Calculated properties

Cu6SrAs4 (I4/mmm) was studied in r2SCAN, where its E_form equals -0.27 eV/atom.
CdSbP (I212121) was studied in r2SCAN, where its mean atomic volume equals 26.6 Å³/atom.
VTiGeC (P-3m1) was studied in r2SCAN, where its theoretical density equals 6.10 g/cm³, its E_hull (compound itself excluded from the hull) equals 3 meV/atom, its cohesive energy equals 5.93 eV/atom and its N(E_F) equals 0.36 per eV per atom.
Mo2Cu3O9 (P-1) was studied in r2SCAN, where its net magnetization equals 0.00 Bohr magnetons per atom.
a (010)-oriented Bi2Ca3O surface (Pbam) was studied in r2SCAN+rVV10, where its WF equals 2.14 eV.
a (110)-oriented Co3Mn5 surface (Cmmm) was studied in r2SCAN, where its WF equals 3.89 eV.
Within r2SCAN+rVV10, CuInTeS (I212121) is found to have a gravimetric O2 uptake in the first step of 3.5 %.
Within r2SCAN+rVV10, rocksalt germanium(II) telluride (remark: with spin-orbit coupling) is found to have an E_hull (compound itself excluded from the hull) of 52 meV/atom.
Pd3NaH2 (Cmmm) was studied in r2SCAN, where its mean atomic volume equals 11.4 Å³/atom.
V2NbO6 (P4_2/mnm) was studied in r2SCAN, where its mean atomic volume equals 10.5 Å³/atom.
Within the RPA on formation and cohesion (on r2SCAN's orbitals), NiLa2 (C2/m) is found to have an E_f (RPA) of -0.14 eV/atom.
Li2Co5GeB2 (P4/mbm) was studied in r2SCAN, where its modulus of rigidity equals 88 GPa and its elastic modulus equals 222 GPa.
Within rev-vdW-DF2, SiBr2Cl2 (silicon dibromide dichloride) (P2_1/c) is found to have a mean atomic volume of 30.7 Å³/atom.
Within r2SCAN+U, FeO (iron monoxide) (C2/c) is found to have a stabilization energy of the most stable spin configuration found, collinear or not, relative to the trial's own configuration of 0.0 meV per magnetic atom, an energy gain of noncollinear order at fixed geometry of 0.0 meV per magnetic atom, an energy gain of noncollinear order over the lowest collinear state of 0.0 meV per magnetic atom, a stabilisation energy of non-coplanar magnetic order with respect to the lowest-energy planar or collinear order of 0.0 meV per magnetic atom, a stabilization energy of the lowest collinear or noncollinear state relative to the ferromagnet of 52 meV per magnetic atom and a net magnetization after relaxing the spin orientations of 0.00 T.
Within r2SCAN, CuAu-type copper indium disulfide is found to have a decomposition energy for release of solid S of 1.14 eV per S atom and a first-step mass loss due to S release of 13.2 %.
WMg3O6 (R3) was studied in HSE06, where its HSE06 Young's modulus equals 207 GPa, its shear modulus calculated with the HSE06 hybrid functional equals 81 GPa and its K equals 153 GPa.